We ran optB88-vdW//rev-vdW-DF2 on the reaction Co(iPr-dad)2(g) + 2/3 Si3H8(g) → CoSi2(s) + 2 iPr-dad(g) + 8/3 H2(g) (iPr-dad: 1,4-diisopropyl-1,4-diazabutadiene) (remark: this method missed its lab check, putting depositions too far uphill) and found that its E<sub>elec</sub>(products) − E<sub>elec</sub>(reactants) is -0.86 eV, its Gibbs free energy of reaction at 200 °C and 1 bar partial pressure of each gas is -2.83 eV, its Gibbs free energy of reaction at 300 °C and 1 bar partial pressure of each gas is -3.21 eV and its Gibbs free energy of reaction at 400 °C and 1 bar partial pressure of each gas is -3.58 eV. When the reaction MoO2(acac)2(g) + 6 SiH4(g) → Mo(s) + 2 CH2CCHCCH(g) + 6 SiO(g) + 15 H2(g) (acac: acetylacetonate) is calculated with optB88-vdW//rev-vdW-DF2 (remark: this method missed its lab check, putting depositions too far uphill), the E<sub>elec</sub>(products) − E<sub>elec</sub>(reactants) is 16.20 eV, the Gibbs free energy of reaction at 200 °C and 1 bar partial pressure of each gas is 4.18 eV, the Gibbs free energy of reaction at 300 °C and 1 bar partial pressure of each gas is 2.00 eV and the Gibbs free energy of reaction at 400 °C and 1 bar partial pressure of each gas is -0.20 eV. We ran rev-vdW-DF2 on the reaction Cu(hfac)2(g) + SiH(CH3)3(g) → Cu(s) + Si(CH3)3(OC(CF3)(CHC(CF3)(O)))(g) + Hhfac(g) (Hhfac: hexafluoroacetylacetone (enol), hfac: hexafluoroacetylacetonate) (remark: this method missed its lab check, putting depositions too far uphill) and found that its E<sub>elec</sub>(products) − E<sub>elec</sub>(reactants) is -1.58 eV, its Gibbs free energy of reaction at 200 °C and 1 bar partial pressure of each gas is -1.68 eV, its Gibbs free energy of reaction at 300 °C and 1 bar partial pressure of each gas is -1.71 eV and its Gibbs free energy of reaction at 400 °C and 1 bar partial pressure of each gas is -1.75 eV. When the reaction NiCp2(g) + 10 H2O2(g) → Ni(s) + 10 CO2(g) + 15 H2(g) is calculated with RPBE//rev-vdW-DF2 (remark: this method missed its lab check, putting depositions too far uphill), the E<sub>elec</sub>(products) − E<sub>elec</sub>(reactants) is -28.68 eV, the Gibbs free energy of reaction at 200 °C and 1 bar partial pressure of each gas is -39.09 eV, the Gibbs free energy of reaction at 300 °C and 1 bar partial pressure of each gas is -40.68 eV and the Gibbs free energy of reaction at 400 °C and 1 bar partial pressure of each gas is -42.30 eV.